Computed values

CuAuSn (space group I4/mmm, #139), +4.5% uniaxial strain along [110] by DFT (r2SCAN) (remark: without LO-TO splitting) → highest Γ-point phonon frequency 175 1/cm
Cd3Zn2Se2Te3 (space group Imm2, #44) by hybrid DFT (HSE06) (remark: without LO-TO splitting) → highest Γ-point phonon frequency 198 1/cm
Y2PtCu (space group Amm2, #38) by DFT-PBEsol (remark: without LO-TO splitting) → highest Γ-point phonon frequency 179 1/cm
Heusler YCu2In (space group Fm-3m) by DFT (r2SCAN) (remark: without LO-TO splitting) → highest Γ-point phonon frequency 191 1/cm